crystal, space group, case, measured, theory, remark, result
ligand substitution [Zn(H2O)6]²⁺ + H2PO2⁻ ⇄ [Zn(H2PO2)(H2O)5]⁺ + H2O in aqueous medium, -, "ligand, in any protonation state: hypophosphite", -, r2SCAN-D4/SMD//B3LYP-D4 with 12 explicit outer waters, the same calculation in ωB97M-V/SMD missed its lab check; the method's mean absolute error on like measurements is 1.9 log units, log K for binding at 25 °C 1.2
wurtzite AlN, P63mc, "O on N's site next to Zn on Al's site, in its lowest form at each charge", -, DD-r2SCAN, not checked against measurements, "Ω_rel at q = 0 2.6 Å3; formation energy sensitivity to equibiaxial tensile strain in the (001) plane for the defect with charge 0, ∂E_form/∂ε -52 meV/%; minimum ∂E_form/∂ε over orientations, uniaxial tension along [100] with lateral relaxation, charge state 0 -22 meV/%; strain derivative of the defect formation energy for uniaxial stress along [100] (tensile strain positive), charge state 0, maximum over defect orientations -12 meV/%"
WN, Pm-3m, "one F atom captured by the W monovacancy, F coordinated to 3 W, host N in off-lattice positions", -, r²SCAN, "not checked against measurements; the lowest interstitial has a host atom off its site, which may take a high barrier to reach; in the undisturbed crystal it would dissolve less, bind to vacancies much more strongly and perhaps move faster", "Eb of interstitial F to the vacancy (no ZPE, Eb > 0 for attraction) 3.34 eV; ZPE-corrected binding energy of interstitial fluorine to the vacancy (positive for attraction) 3.34 eV"
ferroelectric orthorhombic HfO2, -, "pair made of the H interstitial and the O self-interstitial, charge-state-specific ground-state geometry", -, HSE06, not checked against measurements, "lowest diagonal component of the elastic dipole tensor in its principal axes, for charge state -1 and a Fermi level at the valence band edge (positive if it swells the crystal) 7.5 eV; intermediate principal value of the elastic dipole tensor (positive = expansive) for charge state -1, Fermi level at the VBM 13.2 eV; largest elastic dipole eigenvalue at charge -1, Fermi energy at the valence-band maximum (positive if the lattice expands) 19.5 eV"
"HF adsorbed on Si(100)-(2×1) with one OH and one H per dimer, all OH on the same side of the row", -, "coverage 0.85 × 10¹⁴ cm⁻², molecular state", -, r2SCAN+rVV10, -, net charge of the adsorbed species by Bader partitioning -0.04 e; vacuum level shift upon adsorption 0.36 eV
clean silicon (001) 2×1 surface with one phosphorus atom in the nearest like top-layer site not bonded to the site, -, "reaction SiH4(g) → SiH3* + H* (dissociative adsorption) at the two atoms of one dimer (bare Si and bare Si), periodic surface cell, 2.36 nm²", -, HSE06-D3(BJ)//r2SCAN+rVV10, not checked against measurements, "adsorption energy prior to reaction, negative for binding -0.45 eV; reaction energy relative to the separated reactants -2.39 eV"
two-atom system of uncharged S and Cr in free space, -, "lowest state identified, spin-unrestricted SCF", -, scalar-relativistic PBE0, unlike r2SCAN's, number of excess majority-spin electrons at a distance of 0.4 Å 0.00; number of excess majority-spin electrons at a distance of 1 Å 4; number of excess majority-spin electrons at a distance of 1.4 Å 2
non-crystalline In-Zn oxide of metal composition In:Zn = 2:1, -, "In atom (bonded to 5 O at 2.10 to 2.28 Å), pristine, quenched model 2", -, r²SCAN, "such values missed their lab check, which had only other elements; a learned potential made the glass", QCC C_Q for In-115 303 MHz; quadrupolar asymmetry 0.63
MgO in the rock-salt structure with Be occupying 4 of the 16 Mg sites in the cell, -, "one quasi-random cell, (001) film at -1% biaxial strain, space group P1, pseudocubic axes a ≤ b, single domain at 0 K and fixed strain", -, PBEsol, "the same calculation in r2SCAN+rVV10 missed its lab check; r2SCAN+rVV10 misses the rise in permittivity seen in real (Be,Mg)O films", isotropic average of the static dielectric tensor 10.3; static k value in the film thickness direction 11.5; zero-frequency relative permittivity along a 9.34; static permittivity in the b direction 9.96; static εr along c 11.5
InAs (F-43m) at a substitutional Sn doping level of 5.6×10²⁰ cm⁻³ (In-site dopant fraction x = 3.12%), -, "ordered neutral dopants, r2SCAN+rVV10 lattice parameters of the pristine host, spin-orbit coupling neglected", -, r²SCAN, not checked against measurements, folding-corrected band slope dE/dk at the Fermi surface relative to the undoped band's 0.96; band-unfolding weight on the Fermi surface 77 %; Sn-projected weight of the band at EF 5.1 %; pre-doping band weight on the replaced atom at EF 2.0 %
C, Fd-3m, "Ca substitutional, q = -2, n_def = 1 × 10²⁰ cm⁻³, no scattering by free carriers", -, HSE06 (partly with r2SCAN force constants) + T-matrix and Boltzmann transport, "the same calculation in r2SCAN missed its lab check on dopants that give free carriers; from a small supercell, whose images affect the defect strongly", mode-averaged phonon scattering rate at 4 THz due solely to defect-induced mass disorder 0.25 ns⁻¹; mode-averaged phonon scattering rate at 6 THz due solely to defect-induced mass disorder 1.6 ns⁻¹; mode-averaged phonon scattering rate at 8 THz due solely to defect-induced mass disorder 7.5 ns⁻¹; mode-averaged phonon scattering rate at 12 THz due solely to defect-induced mass disorder 140 ns⁻¹; mode-averaged phonon scattering rate at 16 THz due solely to defect-induced mass disorder 130 ns⁻¹; mode-averaged phonon scattering rate at 24 THz due solely to defect-induced mass disorder 69 ns⁻¹
the reaction H2O* + Cl* → HCl* + OH* on Mo(110), -, -, -, harmonic transition-state theory on RPBE//rev-vdW-DF2, the saddle is mainly another motion than the bond's breaking, "log10 k_fwd (s⁻¹ per site, unit coverages) at 200 °C -0.9; log10 k_fwd (s⁻¹ per site, unit coverages) at 300 °C 1.5; log10 k_fwd (s⁻¹ per site, unit coverages) at 400 °C 3.1; log10 of the reverse rate constant in s⁻¹ at 300 °C, per site at unit coverages 9.8"
gaseous CHBr3, -, name: tribromomethane, -, ωB97M-V//ωB97X-D3(BJ), not checked against measurements, adiabatic ionization energy (rearranged cation) 10.11 eV; adiabatic EA 1.04 eV
interstitial H in amorphous In-Ga oxide (In:Ga = 1:2), -, "charge +1, as a hydroxyl whose O is bonded to Ga at 1.85 Å, In at 2.15 Å, with the next O 2.04 Å from H", -, r²SCAN, a learned potential made the glass; this method's wavenumbers just missed their lab check, O-H stretching frequency in the harmonic approximation 3552 1/cm; O–H bond length 0.974 Å; QTAIM charge of H 0.61 e
"a-InGaZnO4 (low density, 4.75 g/cc)", -, "Ga atom (bonded to 4 O; 3.20 Å from the defect) at interstitial H (charge -1; as H on metal; nearest metals In at 1.9 Å, In at 2.1 Å, In at 2.8 Å, In at 2.8 Å and Zn at 2.9 Å)", -, r²SCAN, such values missed their lab check; a learned potential made the glass; the structure isn't a minimum in HSE06; usually not the lowest form at this charge, gallium-71 quadrupolar coupling C_Q 20.0 MHz; quadrupolar asymmetry 0.26
bixbyite In2O3, Ia-3, "pair made of the F interstitial and the H interstitial, charge-state-specific ground-state geometry", -, HSE06, not checked against measurements, trap level Et − Ev (0/+) 0.31 eV; pressure coefficient of ε(+1/0) − EV -5 meV/GPa; rate of change with pressure of EC − ET for the (+1/0) level 42 meV/GPa
Pt(2 ML)/Ru(0001) (pseudomorphic), -, -, -, RPBE, the added element's arrangement is assumed, WF 5.57 eV
amorphous In-Zn oxide (In:Zn = 1:2), -, "In atom (bonded to 5 O at 2.11 to 2.19 Å), defect-free, quenched sample 1", -, HSE06 on r2SCAN geometries, "such values missed their lab check, which had only other elements; a learned potential made the glass", QCC C_Q for In-115 221 MHz
H-terminated Si0.5Ge0.5(100)-(2×1) with one H per dimer atom, -, "etch step (*Ge)2(*GeH)Si(OH) + H2O(g) + H2O(g) → (*Ge)2Si(OH)2 + *GeH2 + H2O(g) (H2O breaking the Si-Ge dimer bond, with a second H2O as the proton's relay), cleavage of the 2.46 Å bond of the Si initially coordinated by O at 1.66 Å and Ge at 2.39, 2.39 and 2.46 Å, cell area 1.22 nm²", -, r2SCAN+rVV10, "its k-points omit Γ, so the gap may be too wide; one random arrangement of the alloy", "E_LUMO − E_vac of the slab (after the step, any gaseous product desorbed) -3.25 eV"
orthorhombic GeSe, -, "C interstitial, atoms exchanged with reservoirs of the pure elements", -, HSE06, a lower state may be missing; not converged with the cell's size; not checked against measurements, ΔEf(q = 0) with the Fermi energy at the VBM 3.72 eV
rutile SnO2, P42/mnm, "pair made of substitutional In on the Sn site and substitutional Sb on the Sn site, in the q = 0 charge state", -, r²SCAN, "such values missed their lab check, which had only other elements", "initial-state ΔEB(Sn 3d), defective minus perfect crystal, for a single atom 4.8 Å from the defect centre (lower signed value of 2 site types there) -0.26 eV; initial-state Sn 3d core-level shift (CLS, binding-energy scale) from pristine bulk for one atom in the shell 4.8 Å from the defect center, higher in value of the shell's 2 site classes 0.20 eV"
diamond-cubic Ge, -, Ti substitutional, "Ge (Fd-3m): defect level above the valence band = 0.028 eV (for Ti, single acceptor, 0/-, substitutional, corrected for Poole-Frenkel effect, DLTS), defect level below the conduction band = 0.228 eV (for Ti, double acceptor, -/2-, substitutional, apparent activation energy, DLTS), defect level below the conduction band = 0.228 eV (for Ti, double acceptor -/2-, substitutional, apparent activation energy, DLTS)", DD-RSH-CAM, "an unsure finite-size correction; spin-orbit coupling matters here, and is left out; less sure for a partly filled d or f shell; a charge may not be stable; this method missed its lab check", trap level Et − Ev (-/0) 0.53 eV; trap depth Ec − Et (-/0) 0.18 eV; trap level Et − Ev (2-/-) 0.71 eV; trap depth Ec − Et (2-/-) 0.00 eV
beta-Si3N4, P63/m, "interstitial H, charge -1, no free-carrier scattering, averaged over directions", -, r2SCAN + T-matrix and Boltzmann transport, this method missed its lab check on dopants that give free carriers; the defect's scattering is probably a little low; this method makes the pure crystal's conductivity far too high; a defect's relative effect may be much too large, defect density required to reduce the lattice thermal conductivity by 10% at 300 K 2e+19 cm⁻³; defect density required to reduce the lattice thermal conductivity by 50% at 300 K 3e+20 cm⁻³
2H-WS2, P63/mmc, Co interstitial, -, HSE06, a lower state may be missing; this method missed its lab check, highest stable charge state 1 e; minimum stable charge state -1 e
[Cr(HO2)(OH)(H2O)4]+ in water, -, "octahedral, quartet, ligand bound by 1 O, protonated at O; ligand, in any protonation state: peroxide", -, B3LYP-D4/C-PCM with no outer waters, -, O–H bond length for the most positively charged H 0.973 Å; E_ZPE 344.1 kJ/mol; CN(Cr) 6
tetragonal (P42/nmc) Hf0.5Zr0.5O2 with Sn on 6.25% of the cation sites, -, "stress-free, one quasi-random Hf15Zr15Sn2O64 cell", -, r2SCAN+rVV10, -, V/N_cation 33.43 Å3
tetragonal (P42/nmc) ZrO2:Er with Er at a cation-site fraction of 6.25% and compensating V_O at an O-site fraction of 1.56%, -, "+2% biaxial strain relative to the polar phase's (001) plane, lowest-energy orientation for this phase, one Zr30Er2O63 SQS cell", -, LDA, "the same calculation in r2SCAN+rVV10 missed its lab check; the tetragonal cell is distorted, and is tetragonal only on average", "εr^S (static, mean) 41.5; out-of-plane static dielectric constant (constant strain, c axis in plane) 36.7; smallest principal value of εr^S (static) 19.5; ε2^S (static, ε1^S ≤ ε2^S ≤ ε3^S, principal values) 31.9; greatest principal value of the static relative permittivity tensor at zero strain change 73.0"
SiCl(CH3)3 adsorbed on the Ir(111) surface, -, -, -, r2SCAN+rVV10//rev-vdW-DF2, the same calculation in rev-vdW-DF2 missed its lab check, "binding energy to the surface (negative if bound) -0.82 eV; energy of formation from CH4(g), SiH4(g), HCl(g) and H2(g) -1.17 eV"
B4C, Cm, "Cu interstitial, atoms exchanged with reservoirs of the pure elements", -, r2SCAN with HSE06 band edges, a lower state may be missing; not checked against measurements, defect formation energy with EF halfway between the VBM and CBM 3.64 eV; most stable charge state with the Fermi level at midgap 1 e
gaseous Ti(NMe2)(OH), -, name: (dimethylamido)(hydroxo)titanium, -, CCSD(T)//ωB97X-D3(BJ), not checked against measurements, vertical ionization potential 6.30 eV; first adiabatic ionization energy 6.14 eV
Nb2O5 in the amorphous state, -, "reaction Nb-O + H2O → Nb-OH + H-O of one molecule with one Nb-O bond, attack on Nb bonded to 6 O, cleaving one typical 2 Å bond to O that bridges 2 Nb at 163°", -, transition-state theory on r2SCAN+rVV10, "not checked against measurements; a learned potential made the glass; other bonds change too; the search is unsure in glasses with a metal; rough, as the saddle's unstable mode wasn't resolved; the attacked bond doesn't fully break; no tunnelling or back reaction", "decadic logarithm of the rate in s⁻¹, normalised per bond, with the dissolved molecules in equilibrium with 1 bar of gas at 400 °C 0.4; decadic logarithm of the rate in s⁻¹, normalised per bond, with the dissolved molecules in equilibrium with 1 bar of gas at 900 °C 2.1"
a-Al2O3 with a surface OH coverage of 7.2 per nm², -, "tetrakis(ethylmethylamido)hafnium adsorbed, simulation cell cross-section 2.22 nm²", -, ωB97M-V//r2SCAN+rVV10, not checked against measurements; includes a surface proton's move; one patch of a glass that a learned potential made; the slab has a lower form, "energy of molecular adsorption, with negative values meaning bound -1.75 eV"